- SnPt3SSe7 [P3m1]: DFT-LDA density of states N(E) averaged over approximately E_F ± 0.4 eV 0.190 states/eV per atom
- Zr4Os [P-1]: DFT-LDA calculated energy band gap 0.00 eV